[LDA+U] Ga3GdO6 (R3), under uniaxial strain of +1.2% in the [0001] direction: largest single-site spin moment (m_max) = 6.861 Bohr magnetons